[r2SCAN] La7Co4InGe12 (space group P4/m, #83): electronic density of states at the Fermi level N(EF) = 0.41 per eV per atom
[r2SCAN] PrRhGe3 (space group I4mm, #107): electronic density of states at the Fermi level N(EF) = 0.29 per eV per atom
[r2SCAN] Li4Y3PaSe8 (space group R-3m, #166): electronic density of states at the Fermi level N(EF) = 0.35 per eV per atom
[r2SCAN] BaMgIn3 (space group I4mm, #107): electronic density of states at the Fermi level N(EF) = 0.38 per eV per atom
[r2SCAN] Au4InGa2 (space group R-3m): electronic density of states at the Fermi level N(EF) = 0.33 per eV per atom
[r2SCAN] Pd3Te4 (space group C2/m, #12): electronic density of states at the Fermi level N(EF) = 0.44 per eV per atom
[r2SCAN] Pb2MgReO6 (space group Fm-3m, #225): electronic density of states at the Fermi level N(EF) = 0.32 per eV per atom
[r2SCAN] Mg2NiAu4 (space group I4/mmm, #139): electronic density of states at the Fermi level N(EF) = 0.32 per eV per atom
[r2SCAN] Y2Ag3 (space group Fdd2): electronic density of states at the Fermi level N(EF) = 0.90 per eV per atom
[r2SCAN] Sc2WFe5B2 (space group P4/mbm, #127): electronic density of states at the Fermi level N(EF) = 0.81 per eV per atom
[r2SCAN] Y6Si2PSe3 (space group C2/m, #12): electronic density of states at the Fermi level N(EF) = 0.18 per eV per atom
[r2SCAN] Mg6PdGa (space group I4/mmm, #139): electronic density of states at the Fermi level N(EF) = 0.28 per eV per atom
[r2SCAN] YRhGe (space group P-62m): electronic density of states at the Fermi level N(EF) = 0.30 per eV per atom
[r2SCAN] YMo2Si2C (space group P4/mmm, #123): electronic density of states at the Fermi level N(EF) = 0.46 per eV per atom
[r2SCAN] Ba2AgSn7 (space group P-4m2, #115): electronic density of states at the Fermi level N(EF) = 0.37 per eV per atom
[r2SCAN] LaPt3P (space group P4mm, #99): electronic density of states at the Fermi level N(EF) = 0.54 per eV per atom